Simulation summary

Task: estimate the HSE06+MBD-FI (on r2SCAN+rVV10's structures) result for In10Ga4Se21 (No. 159) (scheme: MBD-FI, parts: layers).
Answer: exfoliation energy in HSE06+MBD-FI 11.8 meV/Å²